{"compound": "wurtzite CdS", "space_group": "P63mc", "system": "neutral missing cadmium atom, 36-atom supercell, S-rich conditions", "method": "PET-OMat-S (machine-learned potential)", "E_form [eV]": 2.42}
{"compound": "PbSi5C6", "space_group": "P3m1", "system": "neutral C vacancy (site 4 of 6), 36-atom cell, from the pure elements", "method": "SCAN", "remark": "doubtful: it includes the strain energy of another functional's geometry", "E_form [eV]": 4.29}